Simulation summary

[r²SCAN] Chevrel phase HoMo6S8: bulk modulus = 97 GPa
[r²SCAN] strontium scandium oxide (Sr3Sc4O9) (space group R3): bulk modulus = 133 GPa
[r²SCAN] yttrium iridium boride (Y2Ir5B4) (space group Fmmm): bulk modulus = 232 GPa
[r²SCAN] TiCuAuZn intermetallic (space group F-43m): bulk modulus = 148 GPa